First-principles data

Within phonons alone in r2SCAN, at 300 K, HfYN2 in R-3m, no. 166 is found to have an electronic mean free path ℓ at room temperature calculated with r²SCAN of 9.9 nm.